DFT results

When TaVWRe in F-43m (spin-orbit: if heavy) is calculated with the bands' velocities (r2SCAN, with PBEsol's spin-orbit correction), the r2SCAN plasma energy including any spin-orbit correction is 6.22 eV. When zirconium tantalum boride (ZrTa2B6) in P6/mmm, no. 191 (spin-orbit: if heavy) is calculated with the bands' velocities (r2SCAN, with PBEsol's spin-orbit correction), the r2SCAN plasma energy including any spin-orbit correction is 6.91 eV. We ran the bands' velocities (r2SCAN, with PBEsol's spin-orbit correction) on LuYAl6 intermetallic in P4/mmm, no. 123 (spin-orbit: if heavy) and found that its r2SCAN plasma energy including any spin-orbit correction is 5.97 eV. When Hf2As3Se in P4mm, no. 99 (spin-orbit: if heavy) is calculated with the bands' velocities (r2SCAN, with PBEsol's spin-orbit correction), the r2SCAN plasma energy including any spin-orbit correction is 5.03 eV. We ran the bands' velocities (r2SCAN, with PBEsol's spin-orbit correction) on B2 MoTa (spin-orbit: if heavy) and found that its r2SCAN plasma energy including any spin-orbit correction is 7.88 eV. We ran the bands' velocities (r2SCAN, with PBEsol's spin-orbit correction) on ReMo2WK2O12 in R-3m, no. 166 and found that its r2SCAN plasma energy including any spin-orbit correction is 4.05 eV. When CsAuZn2 intermetallic in R3m, no. 160 (spin-orbit: if heavy) is calculated with the bands' velocities (r2SCAN, with PBEsol's spin-orbit correction), the r2SCAN plasma energy including any spin-orbit correction is 4.79 eV. When HfNbAs in Pnma (spin-orbit: if heavy) is calculated with the bands' velocities (r2SCAN, with PBEsol's spin-orbit correction), the r2SCAN plasma energy including any spin-orbit correction is 2.99 eV.